initially bare Cu(111), after adsorbing 6.1 I per nm², 0.66 nm² cell by r2SCAN+rVV10 (remark: from a provisional projection) => mean I-Cu ICOHP (added I bonded to 3 Cu, in an hcp hollow) -1.16 eV, mean I-Cu bond order ICOBI (added I bonded to 3 Cu, in an hcp hollow) 0.19